{"compound": "SrAl2Te4", "space_group": "Cccm", "method": "r2SCAN+rVV10", "average electron effective mass [m0]": 0.32}
{"compound": "BaCaTe2", "space_group": "R3m", "method": "r2SCAN + SOC", "VB spin splitting [meV]": 0.00, "spin-splitting energy ΔE (CB) [meV]": 0.00, "conduction band spin splitting parameter α_c [eV Å]": 0.11}
{"compound": "Na2Mn2TaSe6", "space_group": "C2/m", "method": "r²SCAN", "magnitude of the Mn spin magnetic moment with spin-orbit coupling [μ_B]": 4.11}
{"compound": "Ca3Au9Sn2", "space_group": "Immm", "method": "r²SCAN", "reflectance at a wavelength of 450 nm [%]": 62, "reflectance at a wavelength of 550 nm [%]": 68, "reflectance at a wavelength of 633 nm [%]": 70, "reflectance at a wavelength of 650 nm [%]": 71}
{"compound": "Ca12Bi4PN3", "space_group": "Im-3m", "method": "r2SCAN + SOC", "VB spin splitting [meV]": 0.00, "k-linear spin-splitting coefficient of the valence band [eV Å]": 0.00, "spin-splitting energy ΔE (CB) [meV]": 0.00, "conduction band spin splitting parameter α_c [eV Å]": 0.00}
{"compound": "C18H22Br4Hg2S2", "space_group": "P-1", "method": "r2SCAN+rVV10", "electron occupation of the 5d subshell per mercury atom": 10, "occupied Hg 5d band center relative to the valence band maximum [eV]": -5.60, "electron occupation of the 2p subshell per carbon atom": 3.2, "electron occupation of the 1s subshell per hydrogen atom": 0.7, "occupied H 1s band center relative to the valence band maximum [eV]": -5.20, "electron occupation of the 3p subshell per sulfur atom": 4.1}
{"compound": "Au3Sn4As", "space_group": "Cmmm", "method": "r²SCAN", "elastic stiffness C44 [GPa]": 12.6, "elastic stiffness C55 [GPa]": 58.8, "elastic stiffness C66 [GPa]": 8.7}
{"compound": "Zr2V3Si", "space_group": "P63/mmc", "method": "r²SCAN", "ε′(633 nm)": -1.6, "ε″(633 nm)": 22}
{"compound": "VZn", "space_group": "P2_1/m", "method": "r²SCAN", "mean Bader charge on vanadium atoms [e]": 0.35, "mean Bader charge on zinc atoms [e]": -0.35}
{"compound": "C14H16O2", "space_group": "P-1", "method": "r2SCAN+rVV10", "n-type DOS effective mass [m0]": 7.5, "effective density of states in the conduction band at 300 K [cm^-3]": 5.1e+20, "energy of the next conduction band above the lowest one [eV]": 0.01, "hole effective mass [m0]": 9.0, "density of states effective mass of holes [m0]": 8.5, "N_V (300 K) [cm^-3]": 6.2e+20}
{"compound": "VP4", "space_group": "C2/c", "method": "HSE", "calculated energy band gap [eV]": 0.00}
{"compound": "Sr2Ag3Sn2", "space_group": "C2/m", "method": "r²SCAN", "shear modulus μ [GPa]": 24.7, "E-modulus [GPa]": 62.2, "Poisson ratio": 0.26, "density [g/cc]": 6.66, "bulk modulus (K) [GPa]": 43.0, "elastic anisotropy index Aᵁ": 0.19}
{"compound": "Mg2AgAl3", "space_group": "P63/mmc", "method": "r²SCAN", "mean Bader charge on magnesium atoms [e]": 1.55, "mean Bader charge on silver atoms [e]": -2.43, "mean Bader charge on aluminum atoms [e]": -0.22}
{"compound": "C6H5N3", "space_group": "P21/m", "method": "r2SCAN+rVV10 shifted to the HSE06 gap", "refractive index for 589 nm light polarised at an angle of 27° to the a-axis": 1.52, "refractive index along the b axis at 589 nm": 1.83, "refractive index at 589 nm at 32° to the c axis": 2.42}
{"compound": "Ti2MnGa", "space_group": "P4/mmm", "method": "r²SCAN", "interband ε_2 at 0.5 eV": 34, "interband ε_2 at 0.75 eV": 26, "interband ε_2 at 1 eV": 22, "interband ε_2 at 1.25 eV": 21, "interband ε_2 at 1.5 eV": 26, "interband ε_2 at 2 eV": 26}
{"compound": "C8H18MnN16O6", "space_group": "P-1", "method": "r2SCAN+rVV10", "elastic stiffness C11 [GPa]": 57.4, "elastic stiffness C12 [GPa]": 6.8, "elastic stiffness C13 [GPa]": 38.5, "elastic stiffness C22 [GPa]": 24.0, "elastic stiffness C23 [GPa]": 13.0, "elastic stiffness C33 [GPa]": 97.5}